Simulation summary

Task: estimate the HSE06 (VASP, on relaxed structures, arrangements: 3, test path: True) result for O hopping along O-Si⁴⁺-O in amorphous SiO2, model D (around 60: Si-O-Si 127° and 130°).
Answer: migration energy 2.33 eV